DFT results

silicon (100) (clean p(2×2) buckled-dimer starting surface, added fluorine coverage 13.5 nm⁻²), one impact of a neutral 15 eV Ar atom, incident along the normal, aimed at a point 0.1 Å from the middle of the widest gap between the top atoms, on a line that passes 1.44 Å from F 0.5 Å below the top and 0.89 Å from Si 3.5 Å below the top, slab at 0 K, depths below the host's highest atom, negative above it by r2SCAN molecular dynamics (remark: one trajectory, not a mean) => kinetic energy of the slab (at 289.8 fs) 4.89 eV, kinetic energy of the slab (at 331.8 fs) 4.14 eV